GaRhF6 in R-3, rhombohedral by DFT-r2SCAN → heat of formation -2.33 eV per atom
spinel Er2CdS4 by DFT-r2SCAN (remark: 4f moments left out) → net spin moment 0.00 Bohr magnetons per atom
CsSrCu4Si2 in P63/mmc by r2SCAN+rVV10 → net spin moment 0.00 Bohr magnetons per atom
strained MgO/MnO/CaO/Mo(100) (ε = −1%) by VASP (PBE+U) → electronic work function φ 2.55 eV, ΔE_ord 36.3 meV, film force per unit width -6.83 N/m, W_sep 1.63 J m⁻²
Gd2Ni in R-3m, rhombohedral by DFT-r2SCAN → net spin moment 0.00 Bohr magnetons per atom
Y2PdAg in Fm-3m, cubic, compare: mixture by BEEF-vdW → energy of formation ΔE_f at the BEEF-vdW level -0.590 eV per atom, standard deviation σ_BEEF of the formation energy E_f 0.114 eV per atom, ensemble error estimate for the energy with respect to the mixture of competing phases 14 meV atom⁻¹, share of ensemble functionals that energetically favor it over the mixture of competing phases 5 %
MgBeC in P4/nmm, tetragonal by DFT-r2SCAN → cell volume per atom 9.1 Å3/atom
Ti2Os in I4/mmm, tetragonal by DFT-PBE → density 10.22 g/cm³, cohesive energy per atom 6.80 eV per atom, density of states at the Fermi level 1.11 per eV per atom